Computed values

compound & case & method & remark & result \\
\hline
hydrogenated amorphous silicon carbonitride (a-SiCN:H, 39 at.% H, Si$_{36}$N$_{22}$C$_{28}$H$_{54}$ cell) & reaction Si-C + NH3 → Si-NH2 + H-C of one molecule with one Si-C bond, at one 1.85 Å bond picked as typical, with the attacked Si bonded to 1 N and 3 C, and the leaving C to 1 H and 3 Si at angles of 104°, 111° and 116° to the bond, at the transition state & r2SCAN+rVV10 & the glass is a bond-switching model & Bader charge of the attacked Si 2.89 e; Bader charge of the leaving C -1.93 e; Bader charge of the molecule's N -1.51 e; Bader charge of the transferred H 0.48 e \\
organosilicate glass (SiCOH) with two methyl groups to three Si (modelled as Si27C18O45H54) & reaction Si-O + H2S → Si-SH + H-O of one molecule with one Si-O bond, at one 1.64 Å bond picked for a low product, with the attacked Si bonded to 3 O and 1 C, and the leaving O to 2 Si at an angle of 134° to the bond, in the product & r2SCAN+rVV10 & the glass is a bond-switching model & Bader charge of the attacked Si 3.02 e; Bader charge of the leaving O -1.47 e; Bader charge of the molecule's S -0.70 e; Bader charge of the transferred H 0.64 e \\
SiO$_2$ glass & reaction Si-O + H2S → Si-SH + H-O of one molecule with one Si-O bond, at one 1.64 Å bond picked for a low product, with the attacked Si bonded to 4 O, and the leaving O to 2 Si at an angle of 128° to the bond, at the transition state & r2SCAN+rVV10 & a learned potential made the glass & Bader charge of the attacked Si 3.15 e; Bader charge of the leaving O -1.53 e; Bader charge of the molecule's S -0.41 e; Bader charge of the transferred H 0.40 e \\